r2SCAN+U predicts that KNiO2 (I-42d) has a density of 3.63 g/cc and an energy above the convex hull of competing phases of 67 meV atom⁻¹.

r2SCAN meta-GGA gives TiNi2Pt (Cmcm) a calculated bandgap of 0.0 eV.